Simulation summary

At the r2SCAN level, Nb3B3C (#63) shows a Tc with μ* = 0.10 of 4.3 K and a Tc with μ* = 0.16 of 1.6 K.
According to r²SCAN+rVV10, BaAg2SnSe2S2 (#5) (for T = 300 K) has a phonon frequency below which 50% of the heat is carried of 25 cm^-1 and a phonon frequency below which 90% of the heat is carried of 101 cm^-1.